Calculated properties

rev-vdW-DF2 run on bare monoclinic HfO2(-111), ordered monolayer of the thiol C11H25NS (R-SH → RS* + H*, R = 11-aminoundecyl, H* on a surface anion) (remark: this kind of calculation missed its lab check; at one density or more, protons moved, so the layer isn't quite the equation's product) finished: grafting density that minimizes the energy per molecule (candidates 2.29 and 4.58) = 2.29 molecules/nm²
BEEF-vdW on rev-vdW-DF2 geometries run on unmodified copper (100), ordered monolayer of the phosphonic acid C12H27O3P (R-PO(OH)2 → RPO3* + H2, R = dodecyl) (remark: this kind of calculation missed its lab check) finished: molecular areal density of lowest energy per molecule (candidates 3.94, 4.51 and 5.26) = 3.94 molecules/nm²